Computed values

tetragonal Ru2Al3 (I4/mmm, tetragonal), +1.5% uniaxial strain along [100], other dimensions held
functional: r²SCAN
mean nearest-neighbour distance: 2.553 angstrom
minimum distance from Ru to its nearest neighbors: 2.526 angstrom
maximum distance from Ru to its first-shell neighbors: 3.124 angstrom

Ga2TeSe, freestanding sheet
functional: r²SCAN
mean nearest-neighbour distance: 2.505 angstrom
geometric thickness (center to center of the outermost atoms): 4.843 angstrom
cell parameter a: 3.935 angstrom
⟨d⟩ from the Ga site to its 4 NNs: 2.539 angstrom

L21 Ni2CuSn, +4.5% shear strain between [110] and [001]
functional: r²SCAN
mean nearest-neighbour distance: 2.499 angstrom
minimum distance from Ni to its nearest neighbors: 2.491 angstrom
maximum distance from Ni to its first-shell neighbors: 2.637 angstrom

tetragonal Y2PtZn (P4/mmm, tetragonal), on the lattice of Y2NiZn
functional: r²SCAN
mean nearest-neighbour distance: 2.987 angstrom
⟨d⟩ from the Pt site to its 8 NNs: 2.970 angstrom

rhombohedral MgB2GeO6 (R-3, rhombohedral), +3% shear strain between [1-100] and [0001]
functional: HSE
mean nearest-neighbour distance: 1.496 angstrom
minimum distance from O to its nearest neighbors: 1.374 angstrom
maximum distance from O to its first-shell neighbors: 1.375 angstrom

monoclinic CdZn4SeTe4 (Cm, monoclinic), +2.4% shear strain between [0001] and [1-100]
functional: r²SCAN
mean nearest-neighbour distance: 2.610 angstrom
minimum distance from Zn to its nearest neighbors: 2.458 angstrom
maximum distance from Zn to its first-shell neighbors: 2.656 angstrom

monoclinic MgHg3S4 (C2/m, monoclinic), on the lattice of MgHg3Se4
functional: HSE
mean nearest-neighbour distance: 2.457 angstrom
d_avg (S site to first-shell neighbours): 2.928 angstrom

orthorhombic KNi2Sb2P2 (Immm, orthorhombic), +3% shear strain between [010] and [001]
functional: r²SCAN
mean nearest-neighbour distance: 2.463 angstrom
minimum distance from Sb to its nearest neighbors: 2.508 angstrom
maximum distance from Sb to its first-shell neighbors: 2.601 angstrom